Simulation summary

Crystal, Space group, System, Functional, Remark, Result
"one Na atom adsorbed on a freestanding 1H-MoS₂ monolayer bearing one upper-surface V_S, at 4% biaxial tension", -, at the transition state for passing through, r²SCAN+rVV10, -, height above the sheet's mid-plane -0.68 Å; Bader charge of Na 0.79 e; Hirshfeld moment of Na 0.01 μB; net spin moment 1 μB; shortest Na-S distance 2.37 Å; shortest Na-Mo distance 2.54 Å
H-terminated Si₀.₅Ge₀.₅(100)-(2×1) surface with one H per dimer atom, -, "etch step (*Si)2(*SiH)GeH + HF(g) → (*Si)2GeHF + *SiH2 (HF breaking the Ge-Si dimer bond), at a site where one Ge atom starts bonded to H at 1.54, Si at 2.40, Si at 2.41, Si at 2.44 Å, 1.22 nm² cell", transition-state theory on rev-vdW-DF2//r²SCAN+rVV10, r2SCAN+rVV10 missed its lab check on barriers; one random arrangement of the alloy, "log10 of the rate of crossing the barrier in s⁻¹ (from the gas at 1 Torr, per free site, 25 °C) -17.3; log10 of the rate of crossing the barrier in s⁻¹ (from the gas at 1 Torr, per free site, 250 °C) -8.4; log10 of the rate of crossing the barrier in s⁻¹ (from the gas at 1 Torr, per free site, 600 °C) -3.6; log10 of the rate constant of crossing the barrier in s⁻¹ (from the adsorbed state, 25 °C) -10.2"
amorphous Nb2O5, -, "reaction Nb-O + H2O → Nb-OH + H-O of one molecule with one Nb-O bond, at one 1.91 Å bond picked as typical, with the attacked Nb bonded to 5 O, and the leaving O to 2 Nb at an angle of 151° to the bond", rev-vdW-DF2 on r²SCAN+rVV10 geometries, "barely checked against measurements; a learned potential made the glass; other bonds change too; probably about 0.2 eV too low, to judge by coupled cluster on molecules; the search is unsure in glasses with a metal; includes the molecule's move from another atom, where it may react more easily; the attacked bond doesn't fully break", activation barrier (from the molecule's lowest state beside the bond) 1.47 eV
amorphous oxide with a metal composition of In:Ga:Zn = 5:1:3, -, "O atom (neighbours Zn at 1.88 Å (which has 4 O), Zn at 1.91 Å (4 O), In at 2.07 Å (5 O); 3.73 Å from the defect) at an O vacancy (charge 0; the missing O was bonded to 3 In; nearest metals In at 2.0 Å, Zn at 2.2 Å, In at 2.4 Å, In at 2.5 Å and In at 2.9 Å), 1 eV broadening, energy scale calibrated to ZnO's measured peak", r²SCAN with half a core hole, not checked against measurements; a learned potential made the glass; the structure isn't a minimum in HSE06; it may ionize in a larger cell, peak cross-section of the O K-edge absorption (1st of 2 peaks) 1.18 Mb; peak cross-section of the O K-edge absorption (2nd of 2 peaks) 0.84 Mb
SiBrI on the Si-terminated (021) facet of TiSi₂ in the C49 structure (axis convention a < c < b), -, -, optB88-vdW//rev-vdW-DF2, the same calculation in rev-vdW-DF2 missed its lab check, "formation energy (against HBr(g), SiH4(g), HI(g) and H2(g)) -2.37 eV"
gas-phase reaction WHBr4 → WBr3 + HBr, -, -, ωB97M-V//PBE0-D3(BJ), "not checked against measurements; unsure, as CCSD(T) disagrees; spin-contaminated; the products need a change of spin", activation enthalpy at 298 K (one step) 167.3 kJ/mol; Gibbs energy of activation at 298 K and 1 bar (one step) 160 kJ/mol; Gibbs energy of activation at 500 K and 1 bar (one step) 156 kJ/mol; Gibbs energy of activation at 700 K and 1 bar (one step) 154 kJ/mol
interstitial H near the interfaces of HfO₂ on an interfacial SiO₂ layer on Si(110), -, "0.1 Å into the amorphous SiO2 from interface 3, the second interface of SiO2 with HfO2, bonded to 1 O at charge +1, bonded to 2 Hf at charge -1", TASK, one site in one model; shallow levels aren't counted, stable charge with the Fermi level at the VBM of Si 1 e; stable charge with the Fermi level at the CBM of Si -1 e
zinc-blende indium arsenide, F4̄3m, vanadium substituting for In, DFT-HSE06, -, "distance from the V atom to its nearest neighbour, As (charge 0) 2.51 Å; displacement of the V atom from the lattice site (charge 0) 0.08 Å"
MoSSe/WSe₂ heterobilayer with AbA CbC stacking (top layer S-Mo-Se from the bottom up), -, "sites lettered from the bottom, anions in capitals, strained to a common lattice", HSE06-D3(BJ) on r²SCAN+rVV10 geometries, not checked against measurements, electrostatic potential step (vacuum above minus below) 681.8 mV
gas-phase reaction Al(EtCp)3 → Al(EtCp)2 + EtCp, -, -, a collision-limit estimate on r²SCAN-D4//PBE0-D3(BJ), not checked against measurements, log10 of an upper bound on the high-pressure rate constant in s⁻¹ (200 °C) -7.1; log10 of an upper bound on the high-pressure rate constant in s⁻¹ (300 °C) -2.2; log10 of an upper bound on the high-pressure rate constant in s⁻¹ (400 °C) 1.3
monoclinic hafnium oxide, P2₁/c, "Ru substituting for Hf (Ru_Hf), in its lowest form at each charge", DFT-r2SCAN, not checked against measurements, relaxation volume (charge 0) -1.7 Å³
Co(CO)₃(NO) on bare CoSi₂(111) terminated by a Si-Co-Si trilayer, -, "coverage 0.91 per nm², reacted: split into CoC2NO3 (on Co and Si) and CO (on Co), 1 Co-C bond opened", rev-vdW-DF2, not checked against measurements; other products may be lower, reactive adsorption energy from the gas (negative if exothermic) -2.05 eV
amorphous TiO₂ with one added Cu atom, -, "charge +1, Fermi level at mid-gap, mean over cells' lowest sites", DFT-r2SCAN, not checked against measurements; a learned potential made the glass, solution energy (against bulk Cu) -0.47 eV; solution energy (against a free Cu atom) -4.37 eV
a 6-atom Rh cluster on bare α-MoO3(010), -, unreacted with the surface, DFT-PBEsol, the same calculation in r2SCAN+rVV10 missed its lab check; an atom lies within the surface, energy of the heaped or upright form less the flat-lying form 0.07 eV
adsorbed PF₃ on the Si-terminated (112) surface of tetragonal MoSi₂, -, 1.24 nm² cell, RPBE//rev-vdW-DF2, not checked against measurements; the surface itself rearranges, mean adsorption energy per adsorbate (negative if bound) (4.8 per nm²) 0.29 eV
otherwise H-passivated Si(110) surface, -, "reaction SiH2Cl* + H* → SiH2* + HCl(g) (elimination from an adsorbed fragment; the group's Cl leaves with the other site's H, and its Si atom bonds to that site) at two bonded surface atoms (Si-SiH2Cl and Si-H), 1.25 nm² cell", ωB97M-V//r²SCAN+rVV10, not checked against measurements, "reaction energy (to the separated products) 2.65 eV; reaction energy (to the adsorbed products, before desorption) 2.47 eV; desorption energy of the gaseous product 0.18 eV"